Crystal	Space group	Case	Theory	Remark	Result
intermetallic IrAl	Pm3̄m	suspended 0.48 nm diameter [100]-oriented nanowire, 4 atoms per repeat, as Al2Ir2	r2SCAN	magnetic here, unlike the bulk, perhaps spuriously	g(E_F), electronic density of states per atom at the Fermi level 0.218 states/(eV atom)
H-terminated Si(110) (one H per top Si atom) with 0.8 H per nm² replaced by F	-	1.25 nm² cell	r2SCAN+rVV10	-	mean net atomic charge (Bader) of added F with 1 Si neighbours -0.89 e; average F–Si distance for added F with 1 bonded Si neighbours 1.619 Å
fcc Ir Σ25(710)[001] STGB	-	-	r2SCAN	-	radius of the largest empty sphere, measured to the nearest atom center 2.37 Å
brookite cell of 16 TiO₂ units with tin on 1 of its titanium sites	-	stress-free	r2SCAN+rVV10	this method missed its lab check; these methods wrongly put other TiO2 phases below rutile; the brookite cell's phonons weren't tested	E − E_rutile -4.5 meV per formula unit
an adatom of Al on free-standing monolayer h-BN	-	-	r2SCAN+rVV10+SOC	such values missed their lab check	ε(+/0) − E_v 1.93 eV; position of the +1/0 defect transition level relative to E_vac -4.11 eV; ε(0/−) − E_v 4.85 eV; position of the 0/-1 defect transition level relative to E_vac -1.19 eV
otherwise bare anatase TiO₂(101) slab carrying 0.9 adsorbed HCl per nm²	-	1.16 nm² cell	rev-vdW-DF2//r2SCAN+rVV10	-	surface-modification-induced change in vacuum level relative to the electrostatic potential at the slab center 0.25 eV
the reaction CH2CH* → CH2* + CH* on Si-terminated CoSi2(111)	-	-	rev-vdW-DF2	this method missed its lab check	reaction barrier measured from the adsorbed reactant 1.66 eV
gas-phase protolysis Ru(EtCp)(dmpd) + CH3OH → Ru(CH3O)(dmpd) + EtCpH	-	EtCpH: 1-ethylcyclopentadiene, dmpd: 2,4-dimethylpentadienyl	r2SCAN-D4//ωB97X-D3(BJ)	the same calculation in ωB97M-V missed its lab check on activation energies; the saddle lies below the separated products	activation enthalpy at 298 K relative to the separated reactants on the singlet surface 122.4 kJ/mol
InGaZnO₄ with an amorphous structure	-	O atom (bonded to 3 In and 1 Ga; 2.62 Å from the defect) at an O vacancy (charge 0; the missing O was bonded to 2 In and 1 Zn; nearest metals Zn at 1.7 Å, In at 1.8 Å, In at 2.2 Å, Zn at 2.7 Å and Zn at 3.1 Å)	r2SCAN	not checked against measurements; a learned potential made the glass; with the core hole its sign may differ	initial-state O 1s core-level binding energy shift relative to the O average in the defect-free film 0.28 eV; O 1s BE shift (initial state only, same atom, defective minus pristine) 0.22 eV
fcc Rh(111) / 1 atomic plane of bcc Ta(110) / fcc Rh(111) junction	-	listed from the bottom up, matched at 11:9:11 surface cells, strained by up to 0.4%, each crystal's close-packed rows turned from the last one's by 5° then 5°, the two leads twinned	LAK + Landauer transport	the same calculation in r2SCAN missed its lab check on sharp joins of pure metals; an idealized interface	area-normalized resistance 1.08 fΩ m²; average electron reflection coefficient 70.7 %; Landauer conductance divided by cross-sectional area 0.6523 ×10¹⁵ S/m²
adsorbed AlH₂(N(CH₃)₂) on Mo(110)	-	-	detailed balance with unit sticking on rev-vdW-DF2	this method missed its lab check on binding energies	log10(k_des/s⁻¹) at 200 °C -15.2; log10(k_des/s⁻¹) at 300 °C -9.5; log10(k_des/s⁻¹) at 400 °C -5.4
inward diffusion of O at the Ni/Si-terminated NiSi(111) surface	-	axes b < a < c, the most weakly bound atom of an adsorbed layer of 5.2 O atoms/nm² (4 per cell), with the others left on the surface, from its most stable site on the surface to that up to 2.15 Å deep	r2SCAN+rVV10 on rescaled rev-vdW-DF2 geometries	not checked against measurements; the layer reconstructs the surface, and other reconstructions may be lower; the saddle leads to a state with a displaced host atom	overall energy barrier without zero-point correction 2.60 eV
MgO	Fm-3m	vacancy of Mg, charge +1, spin 3/2, about C2v symmetry, nucleus: Mg with 6 O at 2.01 to 2.23 Å, 2.23 Å from the atom with the most spin, mean of 3 alike	PBEsol on HSE06 geometries	HSE06, which gave the structure, may spread the hole too far; the isotropic part lacks core polarization	²⁵Mg isotropic hyperfine coupling constant 0.94 MHz; dipolar hyperfine constant b(²⁵Mg) with A∥ = a + 2b -0.17 MHz
Si(NHSiH₃)₂F-NHSiH₃ + HCl reaction in water (Si–N bond breaking, silicon nitride cluster model)	-	3 further explicit waters, etchant at 1 mol/L, its parts already together, associative path	r2SCAN-D4/SMD//B3LYP-D4	this method missed its lab check	Gibbs free energy of the reactant complex relative to the separated reactants at 25 °C 23.7 kJ/mol; Gibbs energy of activation Δ‡G for TS1 measured from the isolated reactants (formation of the Si-Cl bond, 25 °C) 41.7 kJ/mol; free energy of the adduct intermediate relative to the isolated reactants at 25 °C 32.5 kJ/mol; G_rel(TS2) at 25 °C (Si–N bond rupture, isolated reactants = 0) 58.4 kJ/mol; Gibbs free energy of the product complex relative to the separated reactants at 25 °C 6.9 kJ/mol
BuNH2 adsorbed on bare Cu2O(111)	-	coverage 0.81 per nm², intact	r2SCAN+rVV10	-	electronic adsorption energy ΔE_ads, exothermic negative -2.07 eV
β-silicon nitride	-	P_Si-C_Si pair, in its lowest form at each charge	HSE06	not checked against measurements	relaxation volume at charge +1, Fermi level at the top of the valence band -7.9 Å³; relaxation volume (charge state +1, electron reservoir at the CBM) -5.7 Å³; linear strain dependence of the formation energy under in-plane biaxial tension on (001), defect charge +1, Fermi level pinned at the valence band edge 36 meV/%; minimum ∂E_form/∂ε over orientations, uniaxial tension along [100] with lateral relaxation, charge state +1, Fermi level at E_v -63 meV/%; max. dE_f/dε over orientations (uniaxial stress ∥ [100], tensile ε > 0, q = +1, E_F = E_VBM) 111 meV/%
Al (aluminum)	Fm3̄m	Ru_Al–F_Al pair (with F off-center), 108-site supercell, 4.35 Å apart, on lattice sites 2.82 Å apart, sharing no host neighbours, F beside 3 Al	PBEsol on rescaled r2SCAN geometries	the same calculation in r2SCAN missed its lab check on indium's pairs in Cu and Ag; takes r2SCAN's k-mesh correction, which is too large for this functional; may include binding to the vacancy beside F; may not be converged with the k-mesh	binding energy of the complex (positive if association is favoured) 0.064 eV
gas-phase reaction Fe(C6H6)(cod) → Fe(cod) + C6H6	-	cod: 1,5-cyclooctadiene	a collision-limit estimate on r2SCAN-D4//PBE0-D3(BJ)	not checked against measurements; a ground state's spin is unsure	log10 of the upper limit to the high-pressure-limit rate constant (s⁻¹) at 200 °C -1.6; log10 of the upper limit to the high-pressure-limit rate constant (s⁻¹) at 300 °C 2.2; log10 of the upper limit to the high-pressure-limit rate constant (s⁻¹) at 400 °C 4.9
CHF₃ on fluorinated α-Al₂O₃(0001) with 15.3 bridging F/nm²	-	coverage 0.73 per nm², intact	r2SCAN+rVV10	not checked against measurements	electronic adsorption energy ΔE_ads, exothermic negative -0.21 eV
pristine Cu(111)	-	Cl atom (bonded to 3 Cu of the surface; one of 2 alike) of reacted GeCl2 (split into Ge (on Cu) and 2 × Cl (on Cu)), coverage 1.14 per nm²	r2SCAN ΔSCF on r2SCAN+rVV10 geometries	its lab check passed, but had no case like this; other products may be lower	Fermi-referenced Cl 2p3/2 XPS binding energy calibrated to a single measured peak 198.28 eV
HfF₄ (100)	-	reaction Hf(PMe3)* + 4 F* → Hf vacancy + HfF4(PMe3)(g) at a top Hf atom (originally bonded to 6 F), 1.52 nm² cell	RPBE//r2SCAN+rVV10	not checked against measurements	energy change on desorption of the etch product 0.90 eV
Al-doped CaTiO₃ perovskite with 1 Al on Ti sites and 1 interstitial hydrogen per 8 f.u.	-	lowest arrangement found, stress-free, space group P1, pseudocubic axes a ≤ b ≤ c, single domain at 0 K and fixed strain	r2SCAN+rVV10 with PBEsol's Born charges and ε∞	this method missed its lab check; the cell is polar, so this may be a frozen ferroelectric's response; r2SCAN+rVV10 overestimates undoped CaTiO3's permittivity	orientationally averaged static dielectric constant 137; static dielectric tensor component ε_aa 92.5; static dielectric tensor component ε_bb 154; static relative permittivity along the c axis 165
amorphous multicomponent oxide with In, Ga and Zn cations in a mole ratio of 1:3:6	-	O atom (bonded to 1 In and 3 Zn; 3.43 Å from the defect) at interstitial H (charge -1; as a hydroxyl; nearest metals Zn at 2.4 Å, Ga at 2.4 Å, Zn at 2.6 Å, Ga at 2.9 Å and Zn at 3.2 Å)	r2SCAN	not checked against measurements; a learned potential made the glass; it may ionize in a larger cell; metals trap two of the electrons, and in HSE06 such forms are almost never as stable as charge +1; without the cell's charged background, about 0.2 eV higher per unit of positive charge; with the core hole its sign may differ	initial-state O 1s core-level binding energy shift relative to the O average in the defect-free film 0.18 eV; O 1s BE shift (initial state only, same atom, defective minus pristine) -0.12 eV
the gas-phase ion-pair formation e⁻ + Al(iBu)2 → Al(iBu)⁺ + iBu⁻ + e⁻	-	-	CCSD(T)//ωB97X-D3(BJ)	not checked against measurements	thermodynamic threshold (T = 0 K) 8.97 eV